Compound; Symmetry; Theory; Remark; net magnetic moment μ [Bohr magnetons per atom]
Sr2AgCdSnBi; P3m1; r²SCAN+rVV10; -; 0.00
La3YO6; R-3; r²SCAN; -; 0.00
ScTiSbO6; Pnc2; r²SCAN+rVV10; -; 0.00
Ba2NiTe3O12; R-3m; r²SCAN+U; the magnetic order is undecided; 0.00
Ba4Os3O12; R-3m; r²SCAN; the magnetic order is undecided; 0.00
Co2GeO5; Pnma; r²SCAN+U; -; 0.50
Mn2Rh2S5; P-4m2; r²SCAN+rVV10; -; 0.00
MnVO4; Cm; r²SCAN+U; -; 0.00
Rh3B7O13Br; F-43c; HSE; -; 0.00
FeIrO3; P6_3/mmc; r²SCAN; -; 0.00
Cr6Co3NiSi2C2; R-3m; r²SCAN; -; 0.00
Sr5La2Sc2Ti4V2Sb2O17; I4/mmm; r²SCAN; -; 0.02